DFT results

Calculations on ZnTe [Cmcm] with PBEsol yield an E_f of -0.1 eV atom⁻¹. As measured, ZnTe (zincblende, F-43m) has a formation enthalpy of -0.6177 eV/atom (298 K).